BaBi2F8 in C2/m, holes by r2SCAN + spin-orbit coupling => Seebeck coefficient at 300 K (doping 1e+18 per cm³) 622 μV/K, Seebeck coefficient at 300 K (doping 1e+19 per cm³) 424 μV/K, Seebeck coefficient at 300 K (doping 1e+20 per cm³) 233 μV/K, Seebeck coefficient at 300 K (doping 1e+21 per cm³) 73 μV/K
Sn4GeTe5 in I4, conduction-band electrons by r2SCAN + spin-orbit coupling (remark: The undoped crystal's own electrons and holes change the coefficient by 10 μV/K or more up to 10¹⁹ per cm³ at 600 K and up to 10²⁰ at 900 K, and the second set's often at heavier doping and lower temperature too. Those values, of which some even have their sign reversed, hang on the gap, and on giving electrons and holes the same relaxation time. r2SCAN usually makes a gap too narrow. HSE06 gives these bands a gap of 0.35 eV) => Seebeck coefficient at 300 K (doping 1e+18 per cm³) -386 μV/K, Seebeck coefficient at 300 K (doping 1e+19 per cm³) -203 μV/K, Seebeck coefficient at 300 K (doping 1e+20 per cm³) -94 μV/K, Seebeck coefficient at 300 K (doping 1e+21 per cm³) -59 μV/K
Sr2Pd3P3 in Immm, holes by HSE06 + spin-orbit coupling => Seebeck coefficient at 300 K (doping 1e+18 per cm³) 0 μV/K, Seebeck coefficient at 300 K (doping 1e+19 per cm³) 0 μV/K, Seebeck coefficient at 300 K (doping 1e+20 per cm³) -1 μV/K, Seebeck coefficient at 300 K (doping 1e+21 per cm³) -4 μV/K
Bi2S6O21 in P-1, electrons by HSE06 + spin-orbit coupling (remark: The electrons are so heavy that they may hop rather than move in bands, which the calculation assumes) => Seebeck coefficient at 300 K (doping 1e+18 per cm³) -697 μV/K, Seebeck coefficient at 300 K (doping 1e+19 per cm³) -498 μV/K, Seebeck coefficient at 300 K (doping 1e+20 per cm³) -299 μV/K, Seebeck coefficient at 300 K (doping 1e+21 per cm³) -89 μV/K
Ba4Nb2TeO12 in R3m, conduction-band electrons by r2SCAN + spin-orbit coupling => Seebeck coefficient at 300 K (doping 1e+18 per cm³) -612 μV/K, Seebeck coefficient at 300 K (doping 1e+19 per cm³) -416 μV/K, Seebeck coefficient at 300 K (doping 1e+20 per cm³) -238 μV/K, Seebeck coefficient at 300 K (doping 1e+21 per cm³) -135 μV/K
Cu2InAlSe4 in I-4, conduction-band electrons by HSE06 + spin-orbit coupling => Seebeck coefficient at 300 K (doping 1e+18 per cm³) -243 μV/K, Seebeck coefficient at 300 K (doping 1e+19 per cm³) -89 μV/K, Seebeck coefficient at 300 K (doping 1e+20 per cm³) -24 μV/K
Hf2ZrSe6 in C2/m, holes by HSE06 + spin-orbit coupling => Seebeck coefficient at 300 K (doping 1e+18 per cm³) 393 μV/K, Seebeck coefficient at 300 K (doping 1e+19 per cm³) 207 μV/K, Seebeck coefficient at 300 K (doping 1e+20 per cm³) 89 μV/K, Seebeck coefficient at 300 K (doping 1e+21 per cm³) 29 μV/K
Au3NbTe2Se2 in Cmm2, holes by HSE06 + spin-orbit coupling => Seebeck coefficient at 300 K (doping 1e+18 per cm³) 353 μV/K, Seebeck coefficient at 300 K (doping 1e+19 per cm³) 171 μV/K, Seebeck coefficient at 300 K (doping 1e+20 per cm³) 64 μV/K, Seebeck coefficient at 300 K (doping 1e+21 per cm³) 39 μV/K